Computed values

crystal, symmetry, method, result
rhombohedral RbLi6OsO6, No. 166, r2SCAN meta-GGA, electron DOS effective mass 17 m₀; conduction band effective density of states N_c at room temperature 1.8e+21 cm^-3; E(next same-spin CB) − E(lowest CB) 0.00 eV; effective mass (holes) 24 m₀; m_dh* 29 m₀; N_v at room temperature 3.8e+21 cm^-3
monoclinic C10H12N2O4Zn, No. 13, r2SCAN+rVV10, electron DOS effective mass 7.6 m₀; conduction band effective density of states N_c at room temperature 5.3e+20 cm^-3; energy offset of the second conduction band from the first 0.00 eV; effective mass (holes) 8.1 m₀; m_dh* 7.4 m₀; N_v at room temperature 5e+20 cm^-3
orthorhombic zinc diselenite, No. 60, r2SCAN meta-GGA, electron DOS effective mass 1.8 m₀; conduction band effective density of states N_c at room temperature 6e+19 cm^-3; energy offset of the second conduction band from the first 0.39 eV; effective mass (holes) 1.4 m₀; m_dh* 1.7 m₀; N_v at room temperature 5.8e+19 cm^-3
CdAl2Te3Se, P1, r2SCAN+rVV10, electron DOS effective mass 0.30 m₀; conduction band effective density of states N_c at room temperature 4.1e+18 cm^-3; energy offset of the second conduction band from the first 0.51 eV; effective mass (holes) 0.88 m₀; m_dh* 3.0 m₀; N_v at room temperature 1.3e+20 cm^-3
CaAgF6, C2/m, r2SCAN meta-GGA, electron DOS effective mass 3.3 m₀; conduction band effective density of states N_c at room temperature 1.5e+20 cm^-3; E(next same-spin CB) − E(lowest CB) 0.31 eV; effective mass (holes) 3.5 m₀; m_dh* 11 m₀; N_v at room temperature 9.6e+20 cm^-3
triclinic C15H13N3O5, No. 2, r2SCAN+rVV10, electron DOS effective mass 10 m₀; conduction band effective density of states N_c at room temperature 8.4e+20 cm^-3; energy offset of the second conduction band from the first 0.01 eV; effective mass (holes) 14 m₀; m_dh* 9.6 m₀; N_v at room temperature 7.5e+20 cm^-3
orthorhombic NaSc(CN2)2, No. 60, r2SCAN meta-GGA, electron DOS effective mass 6.6 m₀; conduction band effective density of states N_c at room temperature 4.2e+20 cm^-3; energy offset of the second conduction band from the first 0.00 eV; effective mass (holes) 1.7 m₀; m_dh* 1.9 m₀; N_v at room temperature 6.6e+19 cm^-3
monoclinic TlNb2PS10, No. 7, r2SCAN+rVV10, electron DOS effective mass 3.6 m₀; conduction band effective density of states N_c at room temperature 1.7e+20 cm^-3; energy offset of the second conduction band from the first 0.00 eV; effective mass (holes) 2.4 m₀; m_dh* 4.9 m₀; N_v at room temperature 2.7e+20 cm^-3
C11H15NO2, P21, r2SCAN+rVV10, electron DOS effective mass 4.0 m₀; conduction band effective density of states N_c at room temperature 2e+20 cm^-3; energy offset of the second conduction band from the first 0.15 eV; effective mass (holes) 14 m₀; m_dh* 10 m₀; N_v at room temperature 7.9e+20 cm^-3
α′-NaV2O5, -, r2SCAN+U, electron DOS effective mass 25 m₀; conduction band effective density of states N_c at room temperature 3e+21 cm^-3; E(next same-spin CB) − E(lowest CB) 0.00 eV; effective mass (holes) 6.2 m₀; m_dh* 9.5 m₀; N_v at room temperature 7.4e+20 cm^-3
Tl2SrSnO6, R3, r2SCAN meta-GGA, electron DOS effective mass 0.23 m₀; conduction band effective density of states N_c at room temperature 2.8e+18 cm^-3; energy offset of the second conduction band from the first 3.66 eV; effective mass (holes) 8.2 m₀; m_dh* 25 m₀; N_v at room temperature 3.1e+21 cm^-3
tetragonal K4Tc2OCl10, No. 139, r2SCAN+rVV10, electron DOS effective mass 17 m₀; conduction band effective density of states N_c at room temperature 1.8e+21 cm^-3; E(next same-spin CB) − E(lowest CB) 0.00 eV; effective mass (holes) 4.7 m₀; m_dh* 9.1 m₀; N_v at room temperature 6.9e+20 cm^-3